DFT results

r2SCAN run on Al₈Cu₄Np [I4/mmm], +4.5% (001) biaxial strain, out-of-plane dimension fixed finished: magnetic moment = 0.34 μB/atom
PBEsol run on CaNi3CuB [P6/mmm] finished: formation energy = -0.35 eV/atom
HSE06 run on TiSnS4 [P-4m2] finished: calculated band gap = 1.21 eV
OFR2 run on Ag₃Hf [P4/nmm] finished: density of states within about 0.2 eV of the Fermi level = 0.435 states/eV per atom
r2SCAN run on ZnCd₂S₂Se [P3m1], under an applied pressure of 6 GPa finished: volume = 22.6 Å³/atom
r2SCAN run on ordered CsK₀.₅Rb₀.₅Se₃ [Cm], using the Cs₂KRbTe₆ cell parameters finished: mean distance to the nearest neighbour = 2.851 Å, mean distance from the Se site to its first shell of neighbours = 2.384 Å
HISS run on C₆H₄ClAs₃ [P-1] finished: calculated smallest direct gap = 1.613 eV
N12 run on CoLa₂SiGe [Cm], under uniaxial strain of -1.6% in the [100] direction finished: calculated band gap = 0.00 eV
PBEsol run on Mn₂S₃ (manganese(III) sulfide) [R-3c], under an applied pressure of 4.5 GPa finished: lattice constant a = 5.622 Å, lattice constant c = 15.21 Å, density = 4.931 g/cm³, mean distance to the nearest neighbour = 2.236 Å, shortest distance from S to its first shell of neighbours = 2.236 Å, longest distance from S to its first shell of neighbours = 2.280 Å
r2SCAN run on AsInPbCl6 [P312] finished: formation energy = -0.97 eV/atom
LDA+U run on ReKCsBr₆ [F-43m] (remark: not the ground state; doubtful: the gap is so narrow that the bands may be inverted) finished: hole mass (harmonic mean over directions) = 1.556 m_e
rSCAN run on Pb [Pm-3n] (remark: doubtful: the k-mesh, or the interpolation on it, may be too coarse) finished: density of states within about 0.2 eV of the Fermi level = 0.626 states/eV per atom